Within DFT-r2SCAN, the (1 1 1) surface plane of Na<sub>2</sub>O (sodium oxide) [Fm-3m, cubic] is found to have an ionization energy of 3.16 eV.
Within DFT-r2SCAN, the (1 0 0) surface plane of O<sub>5</sub>SiSr<sub>3</sub> [P4/ncc, tetragonal] is found to have an ionization energy of 3.57 eV.
Within DFT-r2SCAN, the (0001) surface plane of Bi<sub>2</sub>SnS<sub>4</sub> (bismuth tin sulfide) [R-3m, rhombohedral] is found to have an ionization energy of 6.18 eV.
The (0 0 1) surface plane of H<sub>3</sub>N<sub>3</sub>Sc<sub>4</sub> [C2/m, monoclinic] was studied in DFT-r2SCAN, where its ionization energy equals 4.90 eV.